## Ge2TeSe (P4/mmm)
r2SCAN+rVV10 results
remark: doubtful
energy of mixing from GeTe and GeSe in the Fm-3m structure: 35.02 meV/atom

## AuSn4, (001) film, about 10 Å thick, with In for the outermost Sn
optB86b-vdW results
work function: 4.00 eV

## hexagonal Fe6 P4 Zr1 (P-6m2)
SCAN results
density of states within about 0.4 eV of the Fermi level: 0.536 states/eV per atom

## hexagonal As1 P2 Ta3(11-20) surface (P-6m2), 9.9-Å-thick slab
LDA results
remark: doubtful: it includes the strain energy of another functional's geometry
surface energy: 2.74 J/m²

## rhombohedral Cl2 K1 Tl1 (R3m)
PBEsol results
computed band gap: 3.75 eV

## tetragonal Sb1 Sc1 Sr1 (P4/nmm), neutral Sr self-interstitial (Sr_i), periodic cell with 24 atoms
r2SCAN results
density of states within about 0.4 eV of the Fermi level: 0.933 states/eV per atom

## WRu2 (I41/amd), (001) surface, 11.7 Å film
PBEsol results
work function: 4.98 eV

## monoclinic Al1 Br12 In3 (C2)
rev-vdW-DF2 results
formation energy: -1.15 eV per atom

## orthorhombic Ge6 Y5 (Cmmm), Ga incorporated on the Ge sublattice (GaGe) (9-fold site), with 8.33% gallium
HISS results
remark: doubtful: the cells may differ in a second way, such as a distortion that only some of them made, so their differences needn't come from the stated change
density of states within about 0.4 eV of the Fermi level: 0.327 states/eV per atom

## tetragonal Cr1 Ni4(1 1 0) surface (I4/m), 7.8-Å-thick slab
MEAM (force field) results
surface energy: 2.09 J/m²

## orthorhombic Rh2 Ta1 (Cmcm)
PET-MAD-S 1.6 (machine-learned potential) results
volume: 15.0 Å³ per atom

## hexagonal Ga1 N1 (P-6m2)
LAK results
computed band gap: 2.03 eV
lab value: Ga1 N1 (adamantine): band gap 3.4 eV (300 K)

## trigonal Ca1 Si4 Sr1 (P-3m1), Na incorporated on the Ca sublattice (NaCa), substituted fraction x = 1/4
LAK results
substitution energy: 1.00 eV

## monoclinic Pt2 S1 Se2 Te1 (P2_1), P incorporated on the Se sublattice (PSe) (next to 2 Pt and 1 Te), with 25% phosphorus
r2SCAN results
computed gap between filled and empty levels: 0.000 eV

## Ba2ZrRhO6 (Fm-3m), Sc substituting for Zr, 1 in 4
PBEsol results
density of states within about 0.4 eV of the Fermi level: 0.422 states/eV per atom
spin polarisation near the Fermi level: -34.93 %
net spin moment of the cell: 4.843 μB
largest spin moment on one atom: 0.556 μB

## Sn3Ge2 (Cm), Sb substituting for Ge (next to 3 Ge and 1 Sn), 1 in 12
r2SCAN results
density of states within about 0.4 eV of the Fermi level: 0.126 states/eV per atom